DFT results

We ran RPBE on Si2GeO6 (space group C2) and found that its computed band gap is 4.65 eV.

When antimony at the selenium position (next to 2 Ga and 4 In) in InGaSe2 (indium gallium selenide) (space group P4/mmm) (substituted fraction x = 1/16) is calculated with r²SCAN, the unit cell dimension a is 4.056 angstrom, the lattice parameter c is 5.649 angstrom, the average distance from the impurity site to the 6 nearest atoms is 2.885 angstrom and the change in cell volume per atom is 0.834 %.

When the (11-20) surface of intermetallic Zr2IrAuSn2 (space group R3m) (slab thickness = 4.5 Å) is calculated with MACE-MPA-0 (machine-learned potential), the γ_surf is 1.31 J/m².

When a neutral niobium vacancy in intermetallic TiNbAl6 (space group Cmmm) (32-atom host supercell, chemical potentials taken from the elemental phases) is calculated with PET-OMAD-S (machine-learned potential), the E_form is 2.53 eV.

In experiments on GaSb (F-43m), the bulk modulus is 56.3 GPa (zincblende). We ran PBE+D4 on GaSb (gallium antimonide) (remark: doubtful: the k-mesh, or the interpolation on it, may be too coarse) and found that its bulk modulus B0 is 45 GPa.

We ran PBEsol on orthorhombic Ni2Ge and found that its density of electronic states g(E) within roughly 0.4 eV on either side of the Fermi level is 0.467 states/eV per atom.

When a neutral Hg interstitial in Hg4SeTe3 (space group R3m) (32-atom cell, from the pure elements) is calculated with PBE, the E_form is 1.06 eV.

We ran SevenNet-0 (machine-learned potential) on the (100) surface of PbFCl-type SmOCl (slab thickness = 3.9 Å) and found that its γ_surf is 0.40 J/m².

When bulk Bi2Te2Se (R-3m) is measured, the band gap is 0.3 eV. When an ultrathin sheet of Bi2Te2Se (space group R-3m) (1L) is calculated with LDA, the computed Eg (direct) is 1.147 eV.

We ran HSE06@PBE on the (001) surface of GeSi3O8 (space group Immm) (slab thickness = 9.1 Å) and found that its computed Eg (direct) is 4.171 eV.

We ran PET-MAD-S 1.6 (machine-learned potential) on the (11-20) surface of B2NP (space group R3m) (slab thickness = 8.7 Å) and found that its γ_surf is 0.51 J/m².

We ran r2SCAN+rVV10 on Ti4MoN5 (titanium molybdenum nitride) (space group C2/m) and found that its density of electronic states g(E) within roughly 0.4 eV on either side of the Fermi level is 0.389 states/eV per atom.

We ran PBEsol on the (010) surface of TiTa2NbO8 (titanium tantalum niobium oxide) (space group Imm2) (slab thickness = 3.4 Å) (remark: doubtful) and found that its largest atomic spin magnetic moment is 0.731 Bohr magnetons.

We ran AM05 on KLiBi2O6 (potassium lithium bismuth oxide) (space group R32) (remark: doubtful: the cell and its end members may not have kept one structure) and found that its energy relative to the composition-weighted average of LiBiO3 and KBiO3 in their R-3c forms is 65.48 meV per atom.

When a neutral tantalum vacancy in TaTiCN (space group P4/mmm) (32-atom simulation cell) is calculated with PBEsol, the density of electronic states g(E) within roughly 0.4 eV on either side of the Fermi level is 0.347 states/eV per atom.

When mercury at the lithium position (site 2 of 2) in Li4AgCl5 (lithium silver chloride) (space group R-3m) (substituted fraction x = 1/12) is calculated with PBE, the substitution energy E_sub is 3.82 eV.